First-principles data

crystal; space group; case; theory; remark; result; measured
fluorite calcium fluoride; -; -; r2SCAN+rVV10; -; median of the energy distribution of optical transitions 13.02 eV; -
Ag2Ni4MgLi11; Cm; -; HSE; doubtful: it includes the strain energy of another functional's geometry; ΔHf 0.05 eV atom⁻¹; -
(100)-oriented HgCuSI surface; Pna21; 10.6 Å slab; SCAN+rVV10; doubtful: it includes the strain energy of another functional's geometry; surface energy 0.25 J m⁻²; -
Mo3W4Nb2; P-3m1; -; HSE; -; DOS near EF (about ±0.2 eV) 0.319 states/eV per atom; -
L12 Pd3Sn; Pm-3m; Ti substituting for Sn, 1 in 8; HSE; doubtful: it includes the strain energy of another functional's geometry; energy of substitution -0.41 eV; -
In2Ag4Au5; Pbam; neutral Au vacancy defect (next to 8 Ag and 4 Au), 44-atom host supercell; r²SCAN; -; "mean outward displacement of first-shell atoms from the defect site -0.078 Å; maximum host-atom displacement 0.219 Å"; -
MgY2F8; C2/m; (110) surface, 11.0 Å film; HSE; -; CBM depth below vacuum 1.24 eV; -
ZnZr5; P4/mmm; -; optB88-vdW; doubtful: it includes the strain energy of another functional's geometry; ΔHf -0.08 eV atom⁻¹; -
potassium manganese chloride; I4/mcm; neutral K vacancy defect, relative to the pure elements, supercell of 30 atoms; GGA-PBEsol; -; formation energy 4.00 eV; -
(10-11)-oriented Bi2BaO6 surface; P-31m; 7.4 Å slab; HSE; -; calculated band gap 2.87 eV; bulk Bi2BaO6 (P-31m): optical gap = 1.93 eV (diffuse reflectance)
Ti4SiC2S; Amm2; -; GGA-PBEsol; -; volume per atom 12.4 Å^3/atom; -
CuNa2As; Cmcm; neutral Cu vacancy defect, 32-atom host supercell; SCAN+rVV10; doubtful: the moment doesn't fit the electron count, so bands are partly filled on this k-mesh; "net magnetic moment of the simulation cell (spin only) 0.605 Bohr magnetons; highest spin moment of any atom 0.110 Bohr magnetons"; -
(11-20)-oriented Y2Mg6Ca surface; P6/mmm; 13.5 Å slab; GGA-PBEsol; -; surface energy 0.93 J m⁻²; -
BaPbCl4; P4/mmm; (101) surface, 12.2 Å film; optB88-vdW; -; surface energy 0.34 J m⁻²; -
Zr3GeO8; I-42m; As replacing Ge, 1 of 4 replaced; r²SCAN; -; energy of substitution 3.38 eV; -
Cd4SeS3; P-43m; -; GGA-PBEsol; -; volume per atom 25.6 Å^3/atom; -
C15 Cr2Ta; -; Cd replacing Cr, 1 of 16 replaced; MACE-MPA-0 (machine-learned potential); -; energy of substitution 2.44 eV; -
VW2; I4/mmm; Mn substituting for V, 1 in 9; DFT-LDA; -; DOS near EF (about ±0.4 eV) 0.491 states/eV per atom; -
(100)-oriented SnPd8As2 surface; P-1; 4.5 Å slab; r2SCAN+D3(BJ)-ATM; -; vacuum work function 4.70 eV; -
Au6La5Ca; Immm; -; MACE-MPA-0 (machine-learned potential); -; volume per atom 26.7 Å^3/atom; -
CrP; P-6m2; -; r²SCAN; -; "lattice constant a 3.067 Å; unit-cell parameter c 2.978 Å"; -
beta-gallium(II) sulfide; -; Hf replacing Ga, 1 of 16 replaced; rVV10; doubtful: the moment doesn't fit the electron count, so bands are partly filled on this k-mesh; "net magnetic moment of the simulation cell (spin only) 0.830 Bohr magnetons; highest spin moment of any atom 0.210 Bohr magnetons"; -
Al3Pt2; P-3m1; neutral Pt antisite on the Al site (11-fold site), 45-atom host supercell; r²SCAN; -; DOS near EF (about ±0.4 eV) 0.230 states/eV per atom; -
Ti10PdSb5; C2; neutral C interstitial, 32-atom cell, from the pure elements; r2SCAN+D3(BJ)-ATM; -; formation energy 1.07 eV; -